## ligand-exchange pathway from WCl5 + SiH2I2 to WCl4I + SiH2ClI in the gas phase
transition-state theory with Eckart tunneling on PBE0-D3(BJ)//ωB97X-D3(BJ) results
remark: not checked against measurements; strong spin-orbit coupling is left out
base-10 logarithm of the limiting high-pressure rate constant k∞ in cm³ molecule⁻¹ s⁻¹ at 100 °C: -21.7
base-10 logarithm of the limiting high-pressure rate constant k∞ in cm³ molecule⁻¹ s⁻¹ at 200 °C: -20.4
base-10 logarithm of the limiting high-pressure rate constant k∞ in cm³ molecule⁻¹ s⁻¹ at 300 °C: -19.5
base-10 logarithm of the limiting high-pressure rate constant k∞ in cm³ molecule⁻¹ s⁻¹ at 400 °C: -18.8

## gas-phase dissociative ionization e⁻ + SiH3(NHMe) → SiH3 + NHMe⁺ (rearranged) + 2 e⁻
B2GP-PLYP-D3(BJ)//ωB97X-D3(BJ) results
remark: not checked against measurements
thermodynamic threshold energy at 0 K: 10.00 eV

## loss of SH from BBr2(SH) to give BBr2 in the gas phase
r2SCAN-D4//ωB97X-D3(BJ) results
remark: not checked against measurements
bond dissociation energy D_0: 4.26 eV

## gas-phase reaction SiH3Cl + HF → SiH3F + HCl
PBE0-D3(BJ) results
magnitude of the imaginary vibrational frequency at the first-order saddle point: 409 cm^-1
RTS(F-H) for bond breaking: 1.051 angstrom
RTS(Si-Cl) for bond breaking: 2.422 angstrom
forming Cl-H bond length in the transition state: 1.657 angstrom
forming Si-F bond length in the transition state: 1.930 angstrom

## SnF4(001) slab, reaction Sn* + 4 F* + HCl(g) → Sn vacancy + SnF3Cl(g) + HF(g) at a top Sn atom (originally bonded to 6 F), 1.65 nm² cell
rev-vdW-DF2//r2SCAN+rVV10 results
remark: r2SCAN+rVV10 missed its lab check on which materials etch
overall reaction energy, normalised to the number of atoms removed: 2.86 eV

## KAu3Sn3 (Pmmn), r2SCAN structure, axes a < b < c
r2SCAN + spin-orbit coupling results
resistivity–mean free path product for transport along a, constant-λ approximation: 18.3 ×10⁻¹⁶ Ω m²
ρ₀λ product along b (constant mean free path approximation): 30.0 ×10⁻¹⁶ Ω m²
(ρ₀λ)_c, constant mean free path: 19.8 ×10⁻¹⁶ Ω m²
ρ0λ from the directionally averaged conductivity in the constant-mean-free-path approximation: 21.6 ×10⁻¹⁶ Ω m²

## regular Si-O bonding site near the all-amorphous interface of SiO2 on InGaZnO4, 0.1 Å into the amorphous InGaZnO4 from interface 2, total charge 0, reaction: Si-O + H2O → Si-OH + H-O
r2SCAN+rVV10 + transition-state theory with a kT/h prefactor results
remark: one path at one site in one model; not checked against measurements
common logarithm of the forward rate coefficient in s⁻¹, with zero-point correction, at 125 °C: -5.9
common logarithm of the forward rate coefficient in s⁻¹, with zero-point correction, at 400 °C: 2.0

## gas-phase dissociation Sn(NMe2) → Sn + NMe2
PBE0-D3(BJ)//ωB97X-D3(BJ) results
remark: not checked against measurements; an atom's spin-orbit lowering may be too small
bond dissociation energy D_0: 2.45 eV

## amorphous In-Ga-Zn oxide (In:Ga:Zn = 1:1:4), Zn atom (neighbours O at 1.88, 1.97, 2.03 and 2.17 Å; H at 1.83 Å; nearest metal Zn at 2.84 Å; 1.83 Å from the defect) at interstitial H (charge 0; as H on metal; nearest metals Zn at 1.8 Å, Zn at 2.1 Å, Ga at 2.4 Å, Zn at 2.4 Å and Zn at 2.9 Å)
LAK on r2SCAN geometries results
remark: a learned potential made the glass; the isotropic part lacks core polarization; this form is never the stable one in HSE06
⁶⁷Zn isotropic hyperfine parameter A_iso: -40.6 MHz
⁶⁷Zn HFC tensor principal value of least magnitude: -26.1 MHz
⁶⁷Zn hyperfine tensor eigenvalue of second-largest magnitude: -41.0 MHz
largest-magnitude principal component of the zinc-67 hyperfine interaction: -54.7 MHz

## reactant-side complex (gas-phase silylation, NiCl2 + Si2H6 → Ni(SiH3)Cl + SiH3Cl), triplet
PW6B95-D3(BJ)//ωB97X-D3(BJ) results
remark: not checked against measurements
298 K enthalpy referenced to the isolated reactants: -39.8 kJ/mol

## BH3/m-HfO2(-111) (clean surface), coverage 0.76 per nm², intact
r2SCAN+rVV10 results
remark: not checked against measurements; counts from the monomer, though the vapour can be largely dimers
adsorption energy (negative if bound): -2.40 eV

## free pair of neutral krypton and osmium atoms, lowest electronic state found, head-on collision, by centre-of-mass energy
scalar-relativistic PBE0 results
remark: not checked against measurements
apsis of the collision at 300 eV: 0.938 angstrom
apsis of the collision at 1000 eV: 0.692 angstrom
apsis of the collision at 3000 eV: 0.510 angstrom

## one Ar atom on free-standing monolayer h-BN with a six-atom hole (one ring) whose 6 rim atoms each carry one H
rev-vdW-DF2 on r2SCAN+rVV10 geometries results
remark: r2SCAN+rVV10 missed its lab check on the few such cases measured; partly strain, at r2SCAN+rVV10's lattice constant
transition-state energy ETS for crossing the membrane, relative to the free gas: 1.55 eV
energy barrier Eb for crossing the membrane from the physisorption well: 1.64 eV

## the aqueous oxidation of the Si-Si bond of SiH(GeH3)2-SiH3 (a cluster model of SiGe) by peracetic acid, 3 further explicit waters, etchant at 1 mol/L, one-step oxidation
r2SCAN-D4/SMD//B3LYP-D4 results
remark: this method missed its lab check
G_rel of the reactant complex (RC) at 25 °C, with the infinitely separated reactants set to zero: 25.0 kJ/mol
Gibbs energy of the transition state relative to the separated reactants (2 Si-O bonds form, Si-Si breaks, O-O breaks and 2 H transfers, 25 °C): 74.1 kJ/mol
product-complex free energy at 25 °C, referenced to the free reactants: -441.5 kJ/mol

## the gas-phase dissociation GeCl3(NiPr2)⁻ → GeCl3⁻ + NiPr2
ωB97M-V//ωB97X-D3(BJ) results
remark: not checked against measurements
ΔE of dissociation at 0 K: 0.50 eV

## Ga2O3 in the amorphous state, Ga atom (bonded to 5 O; 3.35 Å from the defect) at an O vacancy holding one H (charge +1; as H on metal; the missing O was bonded to 3 Ga; nearest metals Ga at 1.7 Å, Ga at 2.0 Å, Ga at 2.0 Å, Ga at 2.9 Å and Ga at 3.1 Å)
r2SCAN results
remark: not checked against measurements; a learned potential made the glass; without the cell's charged background, about 0.2 eV higher per unit of positive charge; with the core hole its sign may differ
initial-state Ga 1s core-level shift (CLS) from the mean Ga binding energy in the defect-free film: -0.17 eV
initial-state chemical shift of the Ga 1s XPS binding energy from the same atom's defect-free value: 0.01 eV

## the gas-phase ion-pair formation e⁻ + ZrHF2 → ZrHF⁺ + F⁻ + e⁻
B2GP-PLYP-D3(BJ)//ωB97X-D3(BJ) results
remark: not checked against measurements
thermodynamic threshold energy at 0 K: 10.64 eV

## diamond cubic Si, Al interstitial (Al_i), charge +2, spin 1/2, about Td symmetry, nucleus: Si with 4 Si at 2.35 to 2.36 Å, 4.54 Å from the atom with the most spin, mean of 12 alike
DD-PBE0 on HSE06 geometries results
spin density integrated over the atom's Voronoi cell: 0.009 electrons

## aqueous cleavage of the Si-N bond of SiF3-N(SiH3)2 (a cluster model of silicon nitride) by NH2OH (by its O), 3 further explicit waters, etchant at 1 mol/L, associative path
r2SCAN-D4/SMD//B3LYP-D4 results
remark: this method missed its lab check; ωB97M-V's Si-N barriers are far below those from measured etch rates
maximum Gibbs energy rise from the reactants or any minimum to a later transition state at 25 °C: 58.3 kJ/mol
log₁₀(k_TST/s⁻¹) per bond (25 °C, [etchant] = 1 M): 2.6

## Si–N bond cleavage in the silicon oxynitride cluster model Si(OSiH3)2(OH)-NHSiH3 by HF2⁻ in aqueous solution, 3 further explicit waters, etchant at 1 mol/L, associative path
ωB97M-V/SMD//B3LYP-D4 results
remark: this method missed its lab check
Eel(reactant complex) − Eel(separated reactants): -46.9 kJ/mol
ΔE‡_el (separated reactants → TS1, Si-F bond formation): -14.1 kJ/mol
ΔEel(separated reactants → intermediate adduct): -77.1 kJ/mol
electronic energy of TS2 (Si-N bond cleavage) relative to the separated reactants: -60.6 kJ/mol
electronic energy change from the isolated reactants to the product complex: -84.2 kJ/mol

## ligand dissociation (Al(CH3CH(CH2)CH3)3Cl* → Al(CH3CH(CH2)CH3)2Cl* + CH3CH(CH2)CH3*) on the Al termination of RuAl(100)
harmonic transition-state theory on RPBE//rev-vdW-DF2 results
remark: only an estimate, as no saddle converged
log10 of the rate constant of the forward reaction in s⁻¹ at 200 °C: 7.1
log10 of the rate constant of the forward reaction in s⁻¹ at 300 °C: 8.3
log10 of the rate constant of the forward reaction in s⁻¹ at 400 °C: 9.1
common logarithm of the rate constant of the back reaction in s⁻¹ per site, at 300 °C and unit coverages: 5.4

## an isolated pair of neutral Lu and Os atoms, lowest electronic state found, relative to the separate atoms
scalar-relativistic Hartree-Fock results
remark: not checked against measurements
potential energy of interaction with the atoms 0.45 Å apart: 7155.6 eV
potential energy of interaction with the atoms 0.5 Å apart: 5025.4 eV
potential energy of interaction with the atoms 0.6 Å apart: 2546.0 eV
potential energy of interaction with the atoms 0.7 Å apart: 1365.8 eV
potential energy of interaction with the atoms 0.8 Å apart: 769.6 eV
potential energy of interaction with the atoms 0.9 Å apart: 445.3 eV

## the gas-phase reaction Ca(NEt2)2 → CaH(NEt2) + EtN=CHMe
CCSD(T)//PBE0-D3(BJ) results
remark: not checked against measurements; the saddle lies below the separated products
enthalpy of activation at 298 K (one step): 87.5 kJ/mol

## V_Si on Si-terminated C49-HfSi2(021), ideal cut
r2SCAN + transition-state theory with r2SCAN vibrations results
remark: this method missed its lab check on pure metals' adatoms; another, rearranged cut of this plane is lower; this ideal face wouldn't be stable in equilibrium
log10 of the defect diffusion coefficient in cm²/s at 300 °C perpendicular to [100]: -16.6
log10(δD_s / cm³ s⁻¹) at 100 °C across [100], stoichiometric crystal: -40.6
log10(δD_s / cm³ s⁻¹) at 300 °C across [100], stoichiometric crystal: -29.8
log10(δD_s / cm³ s⁻¹) at 400 °C across [100], stoichiometric crystal: -26.8